## borophosphosilicate glass with a 3:2:14 molar ratio of boron to phosphorus to silicon (model composition Si28B6P4O75), reaction B-O + CH3OH → B-OCH3 + H-O of one molecule with one B-O bond, one typical scissile bond of 1.35 Å, first coordination shell of the attacked B: 3 O, of the leaving O: 1 B and 1 Si subtending 149°
r²SCAN+rVV10 results
remark: barely checked against measurements; the glass is a bond-switching model; probably about 0.2 eV too low, to judge by coupled cluster on molecules; the attacked bond doesn't fully break; the energy may include a settling of the glass
transition state energy ETS (referenced to the free gas and pristine glass): 1.15 eV

## an extra Ga atom in amorphous Ti38B25N37, relaxed from the largest voids, mean over sites
r²SCAN results
remark: a learned potential made the glass
QTAIM charge of Ga at the equilibrium position: 0.43 e
Bader volume of Ga at rest: 14.4 Å3
local magnetic moment of Ga in the relaxed position: 0 μB
minimum interatomic distance to Ga at its resting site: 2.01 angstrom

## the gas-phase protolysis Ti(OH)3Cl + H2O → Ti(OH)4 + HCl
transition-state theory with Eckart tunneling on r²SCAN-D4//ωB97X-D3(BJ) results
remark: the same calculation in ωB97M-V missed its lab check on rates
base-10 logarithm of the limiting high-pressure rate constant k∞ in cm³ molecule⁻¹ s⁻¹ at 100 °C: -15.3
base-10 logarithm of the limiting high-pressure rate constant k∞ in cm³ molecule⁻¹ s⁻¹ at 200 °C: -15.0
base-10 logarithm of the limiting high-pressure rate constant k∞ in cm³ molecule⁻¹ s⁻¹ at 300 °C: -14.7
base-10 logarithm of the limiting high-pressure rate constant k∞ in cm³ molecule⁻¹ s⁻¹ at 400 °C: -14.5

## O vacancy near the interface of orthorhombic HfO2(100) on amorphous SiO2, d = 3.0 Å from interface 1 into a-SiO2, local coordination 2 × Si
HSE06 results
remark: one site in one model; this method missed its lab check; includes rebonding
mass-weighted distortion ΔQ (+2/0): 14.7 amu^½ Å

## baddeleyite (ZrO2), Rh-on-Zr substitution (Rh_{Zr}), charge -2, spin 1/2, about C1 symmetry, nucleus: Zr with 7 O at 1.98 to 2.27 Å, 3.26 Å from the atom with the most spin
r²SCAN on HSE06 geometries results
remark: hardly checked against measurements for such a metal; this charge is never the stable one; the isotropic part lacks core polarization; in a test radical the isotropic part was over 25% off the all-electron value
Zr-91 spin-dipolar hyperfine constant A_dip (A∥ = A_iso + 2A_dip): 0.35 MHz

## gaseous SiMe(OMe)2, name: dimethoxo(methyl)silicon
G0W0@ωB97X-D3(BJ)//ωB97X-D3(BJ) results
remark: not checked against measurements
BE of occupied level 7 (levels counted from the highest, degeneracies grouped): 12.2 eV
BE of occupied level 8 (levels counted from the highest, degeneracies grouped): 12.4 eV
BE of occupied level 9 (levels counted from the highest, degeneracies grouped): 12.8 eV
BE of occupied level 10 (levels counted from the highest, degeneracies grouped): 14.1 eV
BE of occupied level 11 (levels counted from the highest, degeneracies grouped): 14.3 eV
BE of occupied level 12 (levels counted from the highest, degeneracies grouped): 15.4 eV

## cubic GaP, vacancy–Te defect pair (V_{Ga}–Te_{P}), charge -1, spin 1/2, about Cs symmetry, nucleus: Te with 3 Ga at 2.60 to 2.63 Å, part of the defect, 3.59 Å from the atom with the most spin
PBEsol on HSE06 geometries results
remark: rough, as it's sensitive to the k-mesh; the isotropic part lacks core polarization; in a test radical the isotropic part was over 25% off the all-electron value
¹²⁵Te isotropic hyperfine parameter a: 11.3 MHz
anisotropic ¹²⁵Te hyperfine constant b (A∥ = a + 2b): -14.8 MHz

## rutile SnO2, Tc-on-Sn substitution (Tc_{Sn}), charge +1, S = 1, approximately C2h symmetry
PBEsol on HSE06 geometries results
sum of O atomic spin populations: 0.47 electrons
sum of Sn atomic spin populations: 0.08 electrons
sum of Tc atomic spin populations: 1.45 electrons

## Mg3CdTe4 in #215, Sb-on-Cd substitution (Sb_{Cd}), ordered alloy
r²SCAN+rVV10 with HSE06 band edges results
ZPL position for hole capture by a center of charge 0: 1.69 eV
lattice relaxation energy for hole capture by the 0 charge state: 0.78 eV
mean phonon energy ħω for hole capture at q = 0: 13 meV
lower bound to the Huang-Rhys S factor for hole capture at a centre in charge state 0: 59.4
classical barrier height Eb for nonradiative h⁺ capture at q = 0: 0.26 eV
300 K emission peak width (FWHM) for capture of a VBM hole by the 0 charge state: 0.48 eV

## amorphous indium zinc oxide with an atomic In:Zn ratio of 1:2, 13 non-hydroxyl O atoms (those within 4 Å of the defect) at interstitial H (charge +1; as a hydroxyl; nearest metals Zn at 2.4 Å, Zn at 2.4 Å, Zn at 2.5 Å, Zn at 2.6 Å and In at 2.8 Å)
r²SCAN results
remark: not checked against measurements; a learned potential made the glass; without the cell's charged background, about 0.2 eV higher per unit of positive charge
mean initial-state O 1s core-level shift (CLS) in binding energy vs. the same atoms without the defect: 0.10 eV

## amorphous 4:2:3 indium-gallium-zinc oxide, metal atom (of those within 4 Å) whose 1s level changes most at an O vacancy (charge +2)
r²SCAN results
remark: such values missed their lab check, which had only other elements; a learned potential made the glass; some sites include a lasting rearrangement of the glass
11-site mean of the magnitude of C_Q = eQV_zz/h for In-115 where the atom in question is In: 243 MHz
¹¹⁵In C_Q magnitude (min. of 11 In sites): 166 MHz
max. absolute ¹¹⁵In QCC (C_Q, 11 In sites): 360 MHz
1σ spread in the magnitude of C_Q(¹¹⁵In) across 11 In sites: 57 MHz
¹¹⁵In NMR quadrupolar coupling magnitude abs(C_Q), averaged over the 4 sites with 4 In–O bonds each: 224 MHz
¹¹⁵In NMR quadrupolar coupling magnitude abs(C_Q), averaged over the 7 sites with 5 In–O bonds each: 255 MHz

## HCOOH(ad) → HCOO(ad) + H(ad) on Cp/Rh(111) (Cp precoverage 1.3 × 10¹⁴ cm⁻²), A = 1.57 nm²
RPBE//rev-vdW-DF2 results
remark: any barrier to entering the layer is left out
saddle-point energy with respect to the gaseous reactant: 0.40 eV

## AlN:Be,Ge (12.5 and 12.5 cat%, respectively), layered hexagonal structure with the layers fixed flat, zero stress, one Al36Be6Ge6N48 special quasirandom structure (SQS)
r²SCAN results
remark: not checked against measurements
energy difference from the wurtzite phase, E − E_wurtzite: 300.1 meV per formula unit

## Hf(OEt)4 adsorbed on hydroxylated anatase TiO2(001), with 4.7 terminal OH per nm², intact molecule, surface coverage 0.39 nm^-2
r²SCAN+rVV10 results
remark: not checked against measurements; the real surface's reconstruction is left out; counts from the monomer, though the vapour can be largely dimers
adsorption energy, defined as E(adsorbate/surface) − E(surface) − E(free adsorbate): -3.01 eV

## wurtzite AlN in #186, Y–Hf defect pair (Y_{Al}–Hf_{Al}), charge -1, spin 1, about Cs symmetry, nucleus: Y with 5 N at 2.18 to 2.97 Å, part of the defect, 2.92 Å from the atom with the most spin
HSE06 results
remark: hardly checked against measurements for such a metal; the orbital term is left out, and may be large; the isotropic part lacks core polarization
⁸⁹Y principal hyperfine coupling constant (smallest in magnitude): -12.8 MHz
⁸⁹Y principal hyperfine coupling constant (intermediate in magnitude): -13.6 MHz
⁸⁹Y principal hyperfine coupling constant (largest in magnitude): -23.7 MHz

## α-cristobalite SiO2(101) surface with 4.9 single silanol groups/nm², reaction O-AlMe2* + H2O2 → O-AlMe(OMe)* + H2O (oxidant's insertion; following O-H* + AlMe3 → O-AlMe2* + CH4; the grafted Al is bonded to one O and one OH of the surface), simulation cell of area 1.63 nm²
HSE06-D3(BJ)//r²SCAN+rVV10 with a CCSD(T) cluster correction results
remark: not checked against measurements; a lower path may exist
overall barrier for reaction and desorption, taken as the largest uphill energy difference from any earlier to any later state: 1.17 eV

## SiH3CH3(ads) → SiH2CH3(ads) + H(ads) on Mo3Si(110) (Si termination, Br precoverage 7.4 nm⁻²), A = 1.35 nm²
rev-vdW-DF2 results
remark: the layer rearranges into a higher form than its reference, and a lower one may exist
stretched Si-H bond length in the TS geometry (bond breaking): 2.35 angstrom
imaginary frequency of the transition state (magnitude, rigid slab): 526 cm^-1
net QTAIM charge on the adsorbate in the transition state: -0.27 e
zero-point energy contribution to the forward activation barrier: -0.05 eV

## monoclinic HfO2 in #14, Zr–Si defect pair (Zr_{Hf}–Si_{Hf}), charge 0, atom: Zr with 7 O at 2.02 to 2.37 Å, part of the defect
r²SCAN ΔSCF results
remark: such values missed their lab check, which had only other elements
ΔEB(Zr 3d) relative to Zr_Hf (q = 0): 0.01 eV
Zr 3d initial-state CLS vs. Zr_Hf (q = 0): 0.01 eV
Zr 3d XPS shift due to final-state effects (referenced to zirconium substituting for hafnium in the 0 charge state): 0.00 eV

## clean TiN(100) surface, one impact of a neutral 25 eV Ar atom, along the surface normal, projectile path 1.08 Å from N at the top and 1.12 Å from Ti 0.2 Å down from the top, 0 K slab, depths from the highest atom of the host, negative above it
r²SCAN molecular dynamics results
remark: one trajectory, not a mean
net potential-energy increase ΔEp after 38.5 fs: 12.75 eV
net potential-energy increase ΔEp after 65.5 fs: 16.90 eV
net potential-energy increase ΔEp after 88 fs: 16.94 eV
net potential-energy increase ΔEp after 107.6 fs: 13.94 eV
net potential-energy increase ΔEp after 140.7 fs: 9.56 eV
net potential-energy increase ΔEp after 158.7 fs: 9.13 eV

## IrO2 in #136, Sc diffusion by exchange with a vacancy, on the Ir sublattice, in a pair with one Ir vacancy
optB86b-vdW on r²SCAN geometries results
remark: not checked against measurements; activation energies built on it missed their lab check
diffusion barrier along [110]: 4.46 eV
upper-bound migration barrier for diffusion in the (001) plane: 4.59 eV
Em (3D), upper bound: 4.76 eV
peak energy of the highest impurity–vacancy exchange step, measured from the most strongly bound impurity–vacancy pair: 2.20 eV

## clean Si(100)-p(2×2) asymmetric-dimer surface after addition of 13.5 F/nm², one impact of a neutral 50 eV Ar atom, incident along the surface normal, impact point 0.1 Å from the centre of the widest gap among the topmost atoms, path 1.44 Å from F at 0.5 Å below the top and 0.89 Å from Si at 3.5 Å below the top, substrate at 0 K, snapshot at maximum force on the projectile
PBEsol on r²SCAN geometries results
remark: not checked against measurements; one trajectory, not a mean
E_pot relative to the resting slab plus the isolated projectile: 22.81 eV

## RuCl4 adsorbed on Ru(0001) precovered with 23.6 B per nm², 1.02 nm² cell
RPBE//rev-vdW-DF2 results
remark: the same calculation in rev-vdW-DF2 missed its lab check on clean surfaces; the surface itself rearranges; a bond is so stretched that an adsorbate may be little more than its pieces; an adsorbed state may be short-lived; it may split as it lands; the layer has a lower arrangement that the search missed; the search may have missed a lower arrangement of the layer
shift in adsorption energy vs. the clean surface (positive if weaker): 1.15 eV

## C in Fd-3m, interstitial As, charge +2, 1 unpaired electron
r²SCAN + T-matrix results
remark: not checked against measurements; leaves out scattering by the defect's spin or reorientation
lowest resonance frequency of phonon scattering from scattering phase shifts, sharp and broad resonances alike: 6.4 THz

## MoSi2 in #139, decohesion at a (001) layer of tungsten atoms substituting for molybdenum, C11b, W areal density 2.44 atoms/nm², i.e. 1 per 4 primitive cells of the cleavage plane, no net charge, cleavage between layers separated by 1.33 Å, symmetric Si termination
r²SCAN results
rigid decohesion energy at an opening of 2.2 Å: 4.733 J m⁻²
ideal work of separation (rigid, fully separated): 5.088 J m⁻²

## gas-phase CH4 activation by Ru(PF3)4 through oxidative addition to yield RuH(CH3)(PF3)4
r²SCAN-D4//ωB97X-D3(BJ) results
remark: the same calculation in ωB97M-V missed its lab check on transition metals' reaction enthalpies
enthalpy change from reactants to products at 298 K: -72.3 kJ mol⁻¹

## a-HfO2-coated a-Al2O3, O atom (bonded to 2 Al at 1.77 to 1.78 Å and 1 Hf at 2.04 Å; 3.7 Å from the defect's centre; 1.0 Å into the amorphous Al2O3 from the interface) at interstitial H (charge +1; 0.7 Å into the amorphous HfO2 from the interface) in a stack
PBEsol ΔSCF on HSE06 geometries results
remark: atoms' shifts narrowly missed their lab check; one small model of the interface; includes a wider rearrangement of the stack
ΔEB(O 1s) relative to the same atom in the defect-free system: 0.09 eV
O 1s initial-state shift referenced to the same atom without the defect: 0.09 eV
screening part of the defect-induced O 1s core-level shift (same atom, with vs. without the defect): 0.00 eV

## α-Al2O3 in R-3c, Ga on Al's site next to interstitial H, charge 0, spin 1/2, about C3 symmetry, nucleus: Al with 6 O at 1.89 to 1.96 Å and 1 H at 1.96 Å, 1.96 Å from the atom with the most spin
r²SCAN on HSE06 geometries results
remark: this charge is never the stable one
²⁷Al quadrupolar coupling constant: 0.60 MHz
Voronoi spin population of the atom: -0.001 electrons

## clean (001) facet of monoclinic WO3, reaction H2S → SH* + H* (dissociative adsorption), surface supercell of 1.08 nm²
RPBE//r²SCAN+rVV10 results
remark: r2SCAN+rVV10 missed its lab check on barriers
energy barrier measured from the adsorbed state: 1.09 eV
TS energy vs. separated reactants: 0.99 eV
energy barrier of the reverse step: -0.05 eV
overall activation energy, largest rise from any state to a later one: 1.14 eV

## Si-O bond breaking by H2PO4⁻(aq) in SiO2 modeled as a Si(OSiH3)3-OSiH3 cluster, 3 added explicit waters, c(etchant) = 1 mol/L, along the associative path
PBE0-D3(BJ)/SMD//B3LYP-D4 results
remark: this method missed its lab check
ΔG of the reactant complex vs. separated reactants (25 °C): 26.0 kJ mol⁻¹
ΔG of TS1 for Si-O bond formation at 25 °C with respect to the separate reactants: 61.1 kJ mol⁻¹
G(adduct intermediate) − G(separated reactants) at 25 °C: 38.3 kJ mol⁻¹
Gibbs free energy of TS2 (Si–O bond cleavage with H transfer) relative to the separated reactants at 25 °C: 57.5 kJ mol⁻¹
Gibbs energy ΔG of the post-reactive complex relative to the reactants at infinite separation (25 °C): 17.2 kJ mol⁻¹

## GeSe with an amorphous structure, one H2O molecule, diffusion bottleneck in a single cell, its center 2.62 Å from the closest atom of the guest-free glass, closest contact d(H–Se) = 2.33 Å
r²SCAN on r²SCAN+rVV10 geometries results
remark: not checked against measurements; a learned potential made the glass
activation energy for permeation, from the gas phase to the top of the easiest path through the glass: 0.24 eV
diffusion energy barrier ΔE_diff (top of the easiest pathway through the glass, with the lowest-energy site as zero): 0.71 eV

## an extra Sn atom in amorphous silicon oxycarbide with 9% C and no H, Fermi level at mid-gap
DD-PBE0 on r²SCAN geometries results
remark: not checked against measurements; the glass is a bond-switching model; no lower charge was tried
equilibrium charge state: 0.00 e

## the reaction H2* → 2 H* on Al-terminated Al3Ti(110) precovered with 8.6 CH3 per nm², 1.4 nm² cell
RPBE//rev-vdW-DF2 results
remark: not checked against measurements; the surface itself rearranges; the layer rearranges into a lower form than its reference; the layer has a lower arrangement that the search missed; the layer is metastable
ΔE_rxn (species adsorbed separately): -0.21 eV